DFT results

At the PBEsol level, Ba2N2F (C2/c) ((001) biaxial strain, ε_∥ = +2%, ε_⊥ = 0) shows a lowest optical phonon at the zone centre (negative if imaginary) of 53.48 cm⁻¹.
At the r²SCAN level, Zr2Bi (I4/mmm) shows a lowest optical phonon at the zone centre (negative if imaginary) of 56.33 cm⁻¹.